Within DFT-PBEsol, Cr6CuPt intermetallic (space group P-4m2) ((2,2) superlattice) is found to have a density of states within about 0.4 eV of the Fermi level of 1.144 states/eV per atom, a spin polarisation near the Fermi level of 0.12 % and a largest spin moment on one atom of 0.738 μB.

GaAlIn2Zr2Ta2 (space group P4mm) ((1,1) superlattice) was studied in rMS-RPBEl, where its density of states within about 0.4 eV of the Fermi level equals 0.489 states/eV per atom.

Within LAK, TiRu3Al2 intermetallic (space group Cmmm) is found to have a density of states within about 0.4 eV of the Fermi level of 0.629 states/eV per atom.

Within vdW-DF, BiGaInCoLa (space group Pmmm) ((1,1) superlattice) is found to have a density of states within about 0.4 eV of the Fermi level of 0.711 states/eV per atom, a shear modulus (Hill average) of 21.81 GPa, a Young's modulus (Hill average) of 57.35 GPa, a Poisson's ratio (Hill average) of 0.315, a longitudinal speed of sound in a polycrystal of 3.300 km/s and a transverse speed of sound in a polycrystal of 1.715 km/s.

CaFeRuNi3 (space group P6/mmm) (2 + 2 superlattice) was studied in DFT-PBEsol, where its density of states within about 0.4 eV of the Fermi level equals 1.126 states/eV per atom, its spin polarisation near the Fermi level equals -34.95 % and its largest spin moment on one atom equals 2.670 μB.

Cr2Rh intermetallic (space group Fd-3m) was studied in HISS, where its density of states within about 0.4 eV of the Fermi level equals 0.398 states/eV per atom.

Ta2MoFe intermetallic (space group P4/mmm) was studied in DFT-PBEsol, where its density of states within about 0.4 eV of the Fermi level equals 0.722 states/eV per atom, its spin polarisation near the Fermi level equals 14.19 %, its largest spin moment on one atom equals 0.793 μB, its magnetocrystalline anisotropy per volume (positive for an easy axis) equals 1.364 MJ/m³, its orbital moment of the most magnetic element equals 0.041 μB and its shear modulus (Hill average) equals 84.18 GPa.

Within DFT-r2SCAN, Hf2CrZn (space group P4/mmm) is found to have a density of states within about 0.4 eV of the Fermi level of 1.027 states/eV per atom.

Within DFT-PBEsol, Al2CoIr2FeMn2 (space group P-4m2) is found to have a density of states within about 0.4 eV of the Fermi level of 0.663 states/eV per atom, a spin polarisation near the Fermi level of 84.70 % and a largest spin moment on one atom of 2.826 μB.

Within r2SCAN+SOC, AlB2-type niobium diboride (space group P6/mmm) is found to have a density of states within about 0.4 eV of the Fermi level of 0.332 states/eV per atom.

Within DFT-r2SCAN, ScInTe2 (space group P-3m1) (3 + 3 superlattice) is found to have a density of states within about 0.4 eV of the Fermi level of 0.375 states/eV per atom.

YCo2Si (space group Cmcm) was studied in DFT-r2SCAN, where its density of states within about 0.4 eV of the Fermi level equals 0.692 states/eV per atom.

Within DFT-PBEsol, AlGa2BP3Sb (space group P3m1) ((2,2) superlattice) is found to have a density of states within about 0.4 eV of the Fermi level of 0.186 states/eV per atom.

Within DFT-HSE06, HfTiV6 (space group P4mm) (1 + 1 superlattice) is found to have a density of states within about 0.4 eV of the Fermi level of 1.118 states/eV per atom.

Within DFT (LDA), MoWIrCo intermetallic (space group P4/mmm) ((2,2) superlattice) is found to have a density of states within about 0.4 eV of the Fermi level of 0.693 states/eV per atom.

Within OFR2, La2AgPb intermetallic (space group Fm-3m) (remark: doubtful: the average over energy may be far from the value at the Fermi level itself, and can even change the other way) is found to have a density of states within about 0.4 eV of the Fermi level of 0.881 states/eV per atom.

Within DFT-HSE06, the zirconium niobium carbide ZrNbC (space group P3m1) ((1,1) superlattice) is found to have a density of states within about 0.4 eV of the Fermi level of 0.639 states/eV per atom.

Within SCAN, NiPtAl4 intermetallic (space group Pmmn) ((2,2) superlattice) is found to have a density of states within about 0.4 eV of the Fermi level of 0.395 states/eV per atom.

the barium platinum bismuth antimonide BaPt2BiSb (space group P21/m) was studied in DFT-PBEsol, where its density of states within about 0.4 eV of the Fermi level equals 0.523 states/eV per atom.

Within MS1, the cobalt zinc silicide Co2ZnSi (space group P4/mmm) is found to have a density of states within about 0.4 eV of the Fermi level of 0.462 states/eV per atom.

Within mBEEF, Co2TiAsP (space group P3m1) ((3,3) superlattice) (remark: doubtful: the average over energy may be far from the value at the Fermi level itself, and can even change the other way) is found to have a density of states within about 0.4 eV of the Fermi level of 0.717 states/eV per atom.

the yttrium nitride Y2N (space group P63mc) was studied in DFT-PBEsol, where its density of states within about 0.4 eV of the Fermi level equals 0.850 states/eV per atom.

Within WC, Ta2Pd intermetallic (space group I4/mcm) is found to have a density of states within about 0.4 eV of the Fermi level of 0.883 states/eV per atom.

the tantalum niobium carbide Ta2Nb2C3 (space group R-3m) ((2,2) superlattice) was studied in r2SCAN+SOC, where its density of states within about 0.4 eV of the Fermi level equals 0.286 states/eV per atom.

LaPdAlGa intermetallic (space group C2/m) ((2,2) superlattice) was studied in DFT-PBEsol, where its density of states within about 0.4 eV of the Fermi level equals 0.710 states/eV per atom.

AgInTe2 (space group Pmn21) was studied in r2SCAN+rVV10, where its density of states within about 0.4 eV of the Fermi level equals 0.065 states/eV per atom.

Within DFT (LDA), Nb2SiB (space group P63/mmc) is found to have a density of states within about 0.4 eV of the Fermi level of 0.431 states/eV per atom.

Within TPSS, Sc4Hf2TlIn intermetallic (space group P4/mmm) ((1,1) superlattice) is found to have a density of states within about 0.4 eV of the Fermi level of 1.002 states/eV per atom.

Within DFT-r2SCAN, the titanium niobium tungsten carbide TiNbW2C3 (space group Cm) ((1,1) superlattice) is found to have a density of states within about 0.4 eV of the Fermi level of 0.315 states/eV per atom.

PdPtIn3Ga intermetallic (space group Pma2) ((2,2) superlattice) was studied in mBEEF (remark: doubtful), where its density of states within about 0.4 eV of the Fermi level equals 0.365 states/eV per atom.

SnAg2AsP (space group P2/c) ((2,2) superlattice) was studied in DFT-r2SCAN (remark: doubtful: the k-mesh, or the interpolation on it, may be too coarse), where its density of states within about 0.4 eV of the Fermi level equals 0.357 states/eV per atom.

Within DFT-r2SCAN, Ga6N3P2As (space group Pm) is found to have a density of states within about 0.4 eV of the Fermi level of 0.025 states/eV per atom.